Within r²SCAN+rVV10, hexagonal yttrium zirconium antimonide (Y3Zr2Sb3) (space group P63/mcm) is found to have a shear modulus of 53 GPa and a Young's modulus of 132 GPa.
trigonal ordered MoTe0.5Se1.5 (space group P3m1) was studied in r²SCAN+rVV10, where its shear modulus equals 34 GPa and its Young's modulus equals 82 GPa.